Calculated properties

When CoFe in R-3m is calculated with DFT (PBEsol) (remark: doubtful), the density of states within about 0.2 eV of the Fermi level is 1.115 states/eV per atom and the spin polarisation near the Fermi level is -54.35 %.

When TiTaRu2 in Fm-3m (at 12 GPa) is calculated with LDA+SOC (remark: doubtful), the density of states within about 0.2 eV of the Fermi level is 0.807 states/eV per atom.

We ran DFT (r2SCAN) on L12 Al3Sc and found that its density of states within about 0.2 eV of the Fermi level is 0.288 states/eV per atom and its mean Fermi velocity is 8.158 10⁵ m/s.

We ran DFT (PBEsol) on Sn3Ge3Si2 in P3m1 (-0.5% biaxial strain in the (11-20) plane) and found that its density of states within about 0.2 eV of the Fermi level is 0.078 states/eV per atom, its energy relative to the unstrained cell is 0.576 meV/atom and its mean in-plane stress, positive in tension is -0.622 GPa.